| formula | system | functional | remark | core-level C 1s binding-energy shift (relative to C bonded to 3 H and C in gaseous tBuOH) [eV] |
|---|---|---|---|---|
| a-Al2O3 (7.2 OH/nm²) | C atom (bonded to 3 H and C; one of 3 alike) of intact adsorbed tBuOH, coverage = 0.90/nm2 | HSE06 ΔSCF on r2SCAN+rVV10 geometries | not checked against measurements; one small patch, and a learned potential made the glass; the surface is metastable, as it has a lower form | 0.28 |